Nb2S5 (Pnma); optB86b-vdW (remark: doubtful: it includes the strain energy of another functional's geometry); heat of formation: -0.8 eV/atom
CdI3 (C2); M06-SX; computed lowest direct bandgap: 3.257 eV
Pd3CuIn2 (P3m1); SevenNet-0 (machine-learned potential); volume: 17 A^3/atom
Pd5Ag2Te (I4mm), +1.2% uniaxial strain along [001]; optB88-vdW; average DOS within approximately ±0.2 eV of the Fermi level: 0.481 states/eV per atom
SrGa2As2 (R-3m); SevenNet-l3i5 (machine-learned potential); volume: 25 A^3/atom
Nb3Ni4 (I4/mmm), -0.75% biaxial strain in the (110) plane; SOGGA; average DOS within approximately ±0.2 eV of the Fermi level: 0.689 states/eV per atom
Cd2Hg2STe3 (R3m); SevenNet-l3i5 (machine-learned potential); C44: 10.87 GPa; ν_VRH: 0.345; aggregate compressional wave velocity VP: 2.835 km/s; transverse acoustic velocity vT in polycrystalline form: 1.379 km/s; elastic Debye temperature θD: 142.2 K
Mg3WN4 (C2/m); HLE16; hole eff. mass (directional harmonic avg.): 0.964 m0
CsKGe2Sb2 (P3m1); r2SCAN; hole eff. mass (directional harmonic avg.): 0.249 m0; median of the energy distribution of optical transitions: 3.137 eV
SrMnTeO6 (P312); DD-r²SCANH; computed bandgap energy: 4.9 eV
Heusler NbCo2Al, at 4 GPa; PBEsol (remark: doubtful: the smearing may have much effect on the result); total magnetic moment per atom: 0.5 μB/atom [observed: NbCo2Al (L2_1, Fm-3m) at ambient pressure: saturation moment per atom 0.338 μB]
Mg4S2SeTe (P3m1), +2% biaxial strain in the (0001) plane, other dimensions held; HSE06@PBE; computed lowest direct bandgap: 2.253 eV